Calculations on Ti2Ir (No. 139) with DFT (PBEsol) yield a lowest optical phonon at the zone centre (negative if imaginary) of 177.5 cm⁻¹, a resistivity from phonons at 300 K (in the basal plane) of 7.375 μΩ cm, a resistivity from phonons at 300 K (along c) of 14.13 μΩ cm, an electron-phonon coupling constant λ of 0.151 and an electrons' mean free path at 300 K of 17.03 nm.

With DFT (PBEsol), we obtain for CaPdAgSi2 (No. 119) a formation energy of -0.58 eV per atom.